Computed values

Crystal; Space group; Method; Result
In3Au2Ba2; C2/m, #12; r2SCAN; "per-atom electron population of the occupied In(5p) states 2.5; indium 5p band centre (filled states only, Fermi level at zero) -2.58 eV"
CaRh3Ga2; P6/mmm; r2SCAN; volume per atom 17.1 A^3/atom